First-principles data

formula, system, method, remark, result
the gas-phase reaction Cu(dmap)2 → Cu(CH3N(CH3)CH2CHO)(dmap) + CH3, dmap: 1-dimethylamino-2-propoxide, a collision-limit estimate on ωB97M(2)//PBE0-D3(BJ) with Lindemann falloff, "not checked against measurements; a species has a lower, rearranged form", "log10(k_max / s⁻¹) at 300 °C in 100 Pa N2, with k_max an upper bound on the rate constant -2.8"
amorphous 2:2:1 indium-gallium-zinc oxide, "O atom (bonded to 2 In and 1 Ga; to 3 In and 1 Ga without the defect; 3.53 Å from the defect) at interstitial H (charge +1; as a hydroxyl; nearest metals Ga at 2.4 Å, Zn at 2.5 Å, Ga at 2.5 Å, Ga at 2.8 Å and In at 2.9 Å)", LAK on r2SCAN geometries, such values missed their lab check; a learned potential made the glass; includes a lasting rearrangement of the glass, ¹⁷O NMR quadrupolar coupling parameter C_Q 4.83 MHz